Computed values

Task: estimate the r2SCAN result for tetragonal SnO₂ (P42/mnm) with 2.08% of the O atoms replaced by Se (1.1×10²¹ cm⁻³) (periodic array of neutral dopants, at the undoped r2SCAN lattice, site symmetry m) (remark: not checked against measurements; another form is close in energy, and other methods may prefer it).
Answer: interatomic distance from Se averaged over its first nearest neighbors (1NN) 2.408 Å, length of the shortest bond to selenium 2.374 Å, max. Se NN distance 2.425 Å, displacement Δr of Se relative to the host lattice site 0.62 Å, mean NN distance d_NN of the replaced atom (undoped host) 2.064 Å and average relative change in lattice parameter for an unconstrained cell 0.646 %